Calculated properties

* K₅CuSb₂ (R3̄m): r²SCAN+SOC (remark: The undoped crystal's own electrons and holes change the coefficient by 10 μV/K or more up to 10¹⁸ per cm³ at 900 K, and the second set's often at heavier doping and lower temperature too. Those values hang on the gap, and on giving electrons and holes the same relaxation time. r2SCAN usually makes a gap too narrow. HSE06 gives these bands a gap of 1.34 eV) undoped carriers of each sign (600 K) 3.2e+14 per cm³
* Ag₃InGa₂Se₆ (I4̄): HSE06+SOC undoped carriers of each sign (600 K) 1.1e+14 per cm³